Simulation summary

## non-crystalline In-Ga oxide of metal composition In:Ga = 1:1, Ga atom (bonded to 4 O; to 5 O without the defect; 3.49 Å from the defect) at interstitial H (charge -1; as a hydroxyl; nearest metals Ga at 2.6 Å, In at 2.6 Å, In at 2.6 Å, Ga at 3.1 Å and In at 3.2 Å)
HSE06 on r²SCAN geometries results
remark: such values missed their lab check; a learned potential made the glass; it may ionize in a larger cell; metals trap two of the electrons, and in HSE06 such forms are almost never as stable as charge +1; includes a lasting rearrangement of the glass
⁷¹Ga quadrupole coupling C_Q (eQV_zz/h): -22.2 MHz

## Si2CN4 (space group Aea2), Ru on C's site
G0W0@r²SCAN + r²SCAN relaxation energies results
remark: less sure for a partly filled d or f shell; an unsure finite-size correction; the carriers may be the host's own; a charge may not be stable; the host's gap may be too narrow; not converged with the cell's size; not checked against measurements
(2-/3-) level relative to the valence band maximum: 5.71 eV
(3-/4-) level relative to the valence band maximum: 6.26 eV

## bare monoclinic ZrO2(-111), N atom (bonded to 3 F, and to Zr of the surface) of intact adsorbed NF3, coverage 0.75 per nm²
r²SCAN+rVV10 results
remark: at best metastable, as a reacted form is lower
shortest N–F bond: 1.36 Å
maximum N–F bond length: 1.38 Å
distance from adsorbate N to the bonded surface Zr atom: 2.66 Å
vertical distance above the highest heavy atom of the adsorbate-free surface: 1.2 Å

## diffusion of the pair of substitutional Mg and a vacancy on Al sites in bulk θ-CuAl2
RPBE results
remark: not checked against measurements
migration energy: 0.95 eV

## hydroxylated m-HfO₂(-111) (2.3 terminal OH, 2.3 bridging OH and 2.3 H₂O nm⁻²), reaction O-H* + WF6 → O-WF5* + HF (first ligand exchange), 1.31 nm² cell
r²SCAN+rVV10 results
remark: not checked against measurements; other bonds change too
net energy change from isolated reactants to isolated products: -1.36 eV

## zinc-blende GaP (space group F-43m), vacancy of Ga next to interstitial H, charge -1, spin 1/2, about Cs symmetry, nucleus: P with 3 Ga at 2.35 to 2.36 Å, with the most spin
DD-PBE0 on HSE06 geometries results
remark: the isotropic part lacks core polarization
isotropic ³¹P hyperfine coupling constant: 323 MHz
b(³¹P) (A∥ = a + 2b): 183 MHz

## shorted MIM structure with ruthenium-terminated RuAl(001) plates and a (001)-oriented P4mm KNbO₃ insulator, 16 cation planes thick, ending in NbO2 below and KO above, CsCl-type RuAl strained to fit the film, abrupt single-domain model, at the bottom electrode
spin-polarized r²SCAN+rVV10 on geometries relaxed without spin results
remark: the same calculation in r2SCAN+rVV10 missed its lab check; the electrode is strained by up to 5.8%; sensitive to the k-mesh; carriers spilled into the film in r2SCAN+rVV10, so barriers and fields reflect a pinned band edge, not the interface; includes any change in the interface's bonding
ΔΦB for electrons (P away from electrode − P toward electrode): 0.81 eV

## monolayer MgCl₂ on monolayer PtS₂ (parallel, AbC BcA stacking), sites lettered from the bottom, anions in capitals, strained to a common lattice
LDA results
remark: not checked against measurements
relative energy with respect to AbC AbC stacking: 0.42 meV per unit cell
perpendicular distance between facing atomic planes of neighbouring layers: 2.980 Å
change in electrostatic potential from the bottom vacuum to the top vacuum: 158.8 mV
interlayer shear mode frequency in the rigid-layer approximation: 18.9 cm^-1
layer-breathing phonon frequency with the layers treated as rigid: 37.4 cm^-1